{"compound": "kyawthuite (bismuth antimonate)", "method": "GLLB-SC", "calculated difference between the direct and fundamental band gaps (GLLB-SC) [eV]": 0.16}
{"compound": "FeSi-type ruthenium monosilicide", "space_group": "P2₁3, #198", "method": "GLLB-SC", "calculated difference between the direct and fundamental band gaps (GLLB-SC) [eV]": 0.14}
{"compound": "cubic dicalcium stannide", "method": "GLLB-SC", "calculated difference between the direct and fundamental band gaps (GLLB-SC) [eV]": 0.17}
{"compound": "Ag₃I₂Br", "space_group": "Pmmm, #47", "method": "GLLB-SC", "calculated difference between the direct and fundamental band gaps (GLLB-SC) [eV]": 0.41}